HSE06 ΔSCF on r2SCAN+rVV10 geometries gives a surface Al atom (bonded to F and 2 O, and to F of the adsorbate; 1.0 Å below the adsorbate-free surface's top heavy atom) beside intact adsorbed SiF4 on amorphous Al2O3 with 7.2 F per nm² (coverage 0.90 per nm²) (remark: its lab check passed, but had no case like this; one small patch, and a learned potential made the glass; the surface is metastable, as it has a lower form; its calibration, in a metal, may not carry over; at best metastable, as a reacted form is lower; a bond of the surface opens) an Al 2p3/2 BE (vs. E_vac of the adsorbate-free surface, one-point calibration to experiment) of 81.49 eV. r2SCAN ΔSCF on r2SCAN+rVV10 geometries predicts that a surface Al atom (bonded to 6 Ru and 2 Al, and to Mo of the adsorbate; 0.3 Å below the adsorbate-free surface's top heavy atom) beside intact adsorbed MoCl5 on bare RuAl(110) (coverage 1.00 per nm²) (remark: its lab check passed, but had no case like this; its calibration, in a metal, may not carry over; at best metastable, as a reacted form is lower) has an Al 2p3/2 core-level binding energy (CLBE, Fermi-level reference, aligned to one measured peak) of 71.42 eV. PBEsol ΔSCF on r2SCAN+rVV10 geometries gives an Al atom (bonded to O and 2 C, and to O of the surface) of intact adsorbed AlMe2(OiPr) on InGaZnO4 (amorphous, bare surface) (coverage 0.86 × 10¹⁴ cm⁻²) (remark: its lab check passed, but had no case like this; one small patch, and a learned potential made the glass; its calibration, in a metal, may not carry over) an Al 2p3/2 BE (vs. E_vac of the adsorbate-free surface, one-point calibration to experiment) of 78.43 eV. PBEsol ΔSCF on r2SCAN+rVV10 geometries predicts that an Al atom (bonded to 3 Cl, and to 3 Rh of the surface) of intact adsorbed AlCl3 on clean Rh(111) (coverage 1.01 × 10¹⁴ cm⁻²) (remark: its lab check passed, but had no case like this; its calibration, in a metal, may not carry over; at best metastable, as a reacted form is lower) has an Al 2p3/2 core-level binding energy (CLBE, Fermi-level reference, aligned to one measured peak) of 73.44 eV.